Computed values

Crystal & System & Method & In-P Wiberg bond order (bond to the leaving group) & Intrinsic atomic orbital partial charge on the central indium atom [e] & IAO charge on the leaving P [e] & WBI(In–F, new bond) \\
\hline
InP model cluster In(OH)$_{2}$(H$_{2}$O)-PH$_{2}$ at the second intermediate of its indium–phosphorus bond cleavage by HF in aqueous medium & 2 further explicit waters, etchant at 1 mol/L, a path on which the metal first binds the new group; at this point: with the bond whole and a new group other than water on the metal & ωB97M-V/SMD//B3LYP-D4 & 0.40 & 1.50 & 0.18 & 0.41 \\